We ran PW6B95-D3(BJ)//ωB97X-D3(BJ) on an intermediate of the gas-phase ligand exchange RuCl2(CO)3 + Al(CH3)3 → Ru(CH3)Cl(CO)3 + Al(CH3)2Cl (singlet, with both the old and the new bonds) (remark: not checked against measurements) and found that its ΔH(298 K) relative to separated reactants is -163.9 kJ/mol.
When the reactant complex of the gas-phase abstraction Sc(N(CH3)2)3 + H → Sc(CH3NCH2)(N(CH3)2)2 + H2 (doublet) is calculated with r2SCAN-D4//ωB97X-D3(BJ) (remark: not checked against measurements), the ΔH(298 K) relative to separated reactants is -115.1 kJ/mol.
When the pre-reactive complex in the gas-phase reaction of HfF₄ with CH₃C(O)OH forming Hf(CH₃C(O)O)F₃ and HF (singlet state) is calculated with ωB97M-V//ωB97X-D3(BJ) (remark: not checked against measurements), the ΔH(298 K) relative to separated reactants is -108.2 kJ/mol.
We ran PBE0-D3(BJ)//ωB97X-D3(BJ) on the pre-reactive complex of the abstraction Si(CH₃)₄ + O → Si(CH₂)(CH₃)₃ + OH in the gas phase (triplet spin state) (remark: not checked against measurements) and found that its ΔH(298 K) relative to separated reactants is -2.5 kJ/mol.
When the reactant complex of the gas-phase abstraction Ru(cod)(CO)3 + CH3 → Ru(cyclo[CH2CH2CHCHCH2CHCHCH])(CO)3 + CH4 (doublet; cod: 1,5-cyclooctadiene) is calculated with PBE0-D3(BJ)//ωB97X-D3(BJ) (remark: not checked against measurements), the ΔH(298 K) relative to separated reactants is -4.9 kJ/mol.
When the reactant complex of the gas-phase abstraction Sc(Me-amd)Cp2 + OH → Sc(CH3NC(CH2)NCH3)Cp2 + H2O (doublet; Me-amd: N,N'-dimethylacetamidinate) is calculated with PW6B95-D3(BJ)//ωB97X-D3(BJ) (remark: not checked against measurements), the ΔH(298 K) relative to separated reactants is -35.2 kJ/mol.
We ran ωB97M-V//ωB97X-D3(BJ) on the product complex of the gas-phase protolysis Sc(MeCp)3 + HI → Sc(MeCp)2I + MeCpH (singlet; MeCpH: 1-methylcyclopentadiene) (remark: not checked against measurements) and found that its ΔH(298 K) relative to separated reactants is -148.0 kJ/mol.
We ran ωB97M-V//ωB97X-D3(BJ) on the pre-reaction complex of the gas-phase ligand exchange BBr₂CH₃ + Al(CH₃)₃ → BBr(CH₃)₂ + Al(CH₃)₂Br (singlet state) (remark: not checked against measurements) and found that its ΔH(298 K) relative to separated reactants is -34.9 kJ/mol.
We ran PBE0-D3(BJ)//ωB97X-D3(BJ) on the gas-phase Ti(CH₃)Cl₃ + SiH₃ abstraction product complex before separation into Ti(CH₃)Cl₂ and SiH₃Cl (spin multiplicity 2) (remark: not checked against measurements) and found that its ΔH(298 K) relative to separated reactants is -83.8 kJ/mol.
We ran r2SCAN-D4//ωB97X-D3(BJ) on the reactant complex of the gas-phase oxidative addition IrH(PF3)3 + CH3CH2I → IrH(C2H5)I(PF3)3 (singlet) (remark: not checked against measurements) and found that its ΔH(298 K) relative to separated reactants is -75.1 kJ/mol.
When the reactant complex of the gas-phase ligand exchange SnH2Cl2 + BH3 → SnH3Cl + BH2Cl (singlet) is calculated with PBE0-D3(BJ)//ωB97X-D3(BJ) (remark: not checked against measurements), the ΔH(298 K) relative to separated reactants is -70.4 kJ/mol.
We ran r2SCAN-D4//ωB97X-D3(BJ) on the reactant complex of the gas-phase abstraction Mo(PhEt)2 + CH3 → Mo(cyclo[C(CH2CH2)CHCHCHCHCH])(PhEt) + CH4 (doublet; PhEt: ethylbenzene) (remark: not checked against measurements) and found that its ΔH(298 K) relative to separated reactants is -4.1 kJ/mol.
We ran r2SCAN-D4//ωB97X-D3(BJ) on the reactant complex of the gas-phase protolysis Al(CH3CH(CH3)O)(CH3)2 + CH3CH2OH → Al(CH3CH(CH3)O)(CH3CH2O)(CH3) + CH4 (singlet) (remark: not checked against measurements) and found that its ΔH(298 K) relative to separated reactants is -89.1 kJ/mol.
We ran ωB97M-V//ωB97X-D3(BJ) on an intermediate of the gas-phase ligand exchange YCp3 + Al(CH3)3 → Y(CH3)Cp2 + Al(CH3)2Cp (2S+1 = 1, both reactant-side and product-side bonds present) (remark: not checked against measurements) and found that its ΔH(298 K) relative to separated reactants is -32.6 kJ/mol.
When the product complex of the gas-phase protolysis Nb((CH3)3CN)(N(CH3)2)3 + (CH3)3CNH2 → Nb((CH3)3CNH)((CH3)3CN)(N(CH3)2)2 + HN(CH3)2 (singlet state) is calculated with r2SCAN-D4//ωB97X-D3(BJ) (remark: not checked against measurements), the ΔH(298 K) relative to separated reactants is -26.9 kJ/mol.
We ran ωB97M-V//ωB97X-D3(BJ) on the reactant complex of the gas-phase ligand exchange Cu(dmap)2 + Al(CH3)2Cl → Cu(dmap)Cl + Al(dmap)(CH3)2 (doublet; dmap: 1-dimethylamino-2-propoxide) (remark: not checked against measurements) and found that its ΔH(298 K) relative to separated reactants is -194.5 kJ/mol.
We ran r2SCAN-D4//ωB97X-D3(BJ) on the gas-phase product complex of the ligand metathesis Pt(acac)2 + SiH₂I₂ → Pt(acac)I + SiH₂IOC(CH₃)(CHC(CH₃)(O)) (singlet; acac: acetylacetonate) (remark: not checked against measurements) and found that its ΔH(298 K) relative to separated reactants is -131.1 kJ/mol.
We ran PBE0-D3(BJ)//ωB97X-D3(BJ) on the reactant complex of the gas-phase addition WO2Cl2 + SiH3N(CH3)2 → WO(N(CH3)2)(SiH3O)Cl2 (singlet) (remark: not checked against measurements) and found that its ΔH(298 K) relative to separated reactants is -69.6 kJ/mol.
When an intermediate of the gas-phase ligand exchange Cu(acac)2 + SiCl4 → Cu(acac)Cl + SiCl3OC(CH3)(CHC(CH3)(O)) (doublet, with both the old and the new bonds; acac: acetylacetonate) is calculated with ωB97M-V//ωB97X-D3(BJ) (remark: not checked against measurements), the ΔH(298 K) relative to separated reactants is 21.2 kJ/mol.
We ran ωB97M-V//ωB97X-D3(BJ) on the pre-reaction complex of the gas-phase ligand exchange RhF₆ + SiCl₄ → RhClF₅ + SiCl₃F (quartet PES) (remark: not checked against measurements) and found that its ΔH(298 K) relative to separated reactants is -69.0 kJ/mol.
We ran PW6B95-D3(BJ)//ωB97X-D3(BJ) on the post-reaction complex for the gas-phase ligand metathesis TaH(CH₃)₂Cl₂ + BH₃ → TaH₂(CH₃)Cl₂ + BH₂CH₃ (singlet state) (remark: not checked against measurements) and found that its ΔH(298 K) relative to separated reactants is -175.7 kJ/mol.
We ran ωB97M-V//ωB97X-D3(BJ) on an intermediate minimum on the potential energy surface for the gas-phase ligand exchange ReF₆ + BH₃ → ReHF₅ + BH₂F (doublet, before the old bond breaks but after the new one forms) (remark: not checked against measurements; strong spin-orbit coupling is left out) and found that its ΔH(298 K) relative to separated reactants is -49.7 kJ/mol.
When the product complex of the gas-phase protolysis Rh(EtCp)(chd) + CH3OH → Rh(CH3O)(chd) + EtCpH (singlet; EtCpH: 1-ethylcyclopentadiene, chd: 1,3-cyclohexadiene) is calculated with PW6B95-D3(BJ)//ωB97X-D3(BJ) (remark: not checked against measurements), the ΔH(298 K) relative to separated reactants is 98.8 kJ/mol.
When the post-reaction complex for the gas-phase ligand metathesis WH(CH₃)₅ + BH₃ → WH₂(CH₃)₄ + BH₂CH₃ (singlet state) is calculated with ωB97M-V//ωB97X-D3(BJ) (remark: not checked against measurements), the ΔH(298 K) relative to separated reactants is -154.5 kJ/mol.